Task: estimate the DFT (r2SCAN) result for the $\mathrm{Ti_{Si}}$ defect in 4H-SiC (Si(k) site, total magnetization 0 μ_B (q = 0) and 1 μ_B (q = -1)) (remark: one charge would lose its carrier to a band; this method missed its lab check).
Answer: (0/−) defect level above the top of the valence band 2.73 eV and (0/−) defect level below the bottom of the conduction band -0.13 eV
When SiC (4H, P63mc) is measured, the defect level below the conduction band is 0.17 eV (for Ti, acceptor, electron trap, one of two levels) and the defect level below the conduction band is 0.12 eV (for Ti, acceptor, hexagonal site).

Task: estimate the hybrid DFT (HSE06) result for $\mathrm{V_{O}}$-$\mathrm{V_{O}}$ in cubic Y$_{2}$O$_{3}$ in Ia$\bar{3}$ (charge -1, spin 1/2, about C2 symmetry, nucleus: Y with 4 O at 2.31 to 2.34 Å, with the most spin).
Answer: net unpaired spin inside the atomic Voronoi polyhedron 0.325 electrons, PAW-sphere s spin population of the atom 0.006 electrons, atomic p spin population ρ$_{p}$ (PAW sphere) 0.054 electrons, atomic d spin population ρ$_{d}$ (PAW sphere) 0.134 electrons and f-orbital spin population in the atom's PAW sphere 0.001 electrons